First-principles data

When the aqueous equilibrium [Ru(H2O)6]³⁺ + C2H6O2 ⇌ [Ru(C2H6O2)(H2O)4]³⁺ + 2 H2O (ligand, in any protonation state: ethylene glycol) is calculated with ωB97M-V/SMD//B3LYP-D4 with no outer waters (remark: this method missed its lab check; the method's mean absolute error on like measurements is 8.1 log units), the log K for binding at 25 °C is 2.1 and the standard reaction free energy ΔG° at 25 °C is -11.8 kJ/mol.
We ran r2SCAN-D4/SMD//B3LYP-D4 with no outer waters on the aqueous complexation reaction Cu(H$_2$PO$_4$)(H$_2$O)$_5$⁺ + H$_2$PO$_4$⁻ = Cu(H$_2$PO$_4$)$_2$(H$_2$O)$_4$⁰ + H$_2$O (ligand, in any protonation state: phosphate) (remark: the same calculation in ωB97M-V/SMD missed its lab check; the method's mean absolute error on like measurements is 8.8 log units) and found that its log K for binding at 25 °C is 8.8.
We ran r2SCAN-D4/SMD//B3LYP-D4 with no outer waters on the aqueous equilibrium [Zn(H2O)6]²⁺ + P2O7⁴⁻ ⇌ [Zn(P2O7)(H2O)4]²⁻ + 2 H2O (ligand, in any protonation state: pyrophosphate) (remark: the same calculation in ωB97M-V/SMD missed its lab check; the method's mean absolute error on like measurements is 8.8 log units) and found that its log K for binding at 25 °C is 28.8.
When the reaction [Ni(H$_2$O)$_6$]²⁺ + C$_7$H$_4$O$_3$²⁻ ⇌ [Ni(C$_7$H$_4$O$_3$)(H$_2$O)$_4$] + 2 H$_2$O in aqueous solution (ligand, in any protonation state: salicylate) is calculated with PBE0-D3(BJ)/SMD//B3LYP-D4 with 12 explicit outer waters (remark: the same calculation in ωB97M-V/SMD missed its lab check; the method's mean absolute error on like measurements is 2.2 log units), the log K for binding at 25 °C is 12.0.
When the aqueous complexation reaction Cu(H$_2$O)$_4$⁺ + C$_2$F$_3$O$_2$⁻ = Cu(C$_2$F$_3$O$_2$)(H$_2$O)$_3$⁰ + H$_2$O (ligand, in any protonation state: trifluoroacetate) is calculated with r2SCAN-D4/SMD//B3LYP-D4 with no outer waters (remark: the same calculation in ωB97M-V/SMD missed its lab check; the method's mean absolute error on like measurements is 8.8 log units), the log K for binding at 25 °C is 2.7.
We ran r2SCAN-D4/SMD//B3LYP-D4 with 12 explicit outer waters on the aqueous-phase ligand substitution [Zn(H$_2$O)$_6$]²⁺ + C$_2$H$_4$NO$_2$⁻ → [Zn(C$_2$H$_4$NO$_2$)(H$_2$O)$_4$]⁺ + 2 H$_2$O (ligand, in any protonation state: acetohydroxamate) (remark: the same calculation in ωB97M-V/SMD missed its lab check; the method's mean absolute error on like measurements is 1.9 log units) and found that its log K for binding at 25 °C is 7.4.
When the aqueous equilibrium [Ru(H2O)6]³⁺ + CN⁻ ⇌ [Ru(CN)(H2O)5]²⁺ + H2O (ligand, in any protonation state: cyanide) is calculated with r2SCAN-D4/SMD//B3LYP-D4 with 12 explicit outer waters (remark: the same calculation in ωB97M-V/SMD missed its lab check; the method's mean absolute error on like measurements is 1.9 log units), the log K for binding at 25 °C is 28.1.
We ran PBE0-D3(BJ)/SMD//B3LYP-D4 with no outer waters on the solution equilibrium [Bi(H$_2$O)$_8$]^3+ + HO$_2$^- <=> [Bi(H$_2$O$_2$)(OH)(H$_2$O)$_4$]^2+ + 3 H$_2$O with water as the solvent (ligand, in any protonation state: peroxide) (remark: the same calculation in ωB97M-V/SMD missed its lab check; the method's mean absolute error on like measurements is 8.8 log units) and found that its log K for binding at 25 °C is 18.5.